Simulation summary

Ni2CoSi6 (Immm), Al_Si (next to 2 Co and 2 Ni), 1 in 24 by PBEsol => DOS within ~0.4 eV of EF 0.173 states/eV per atom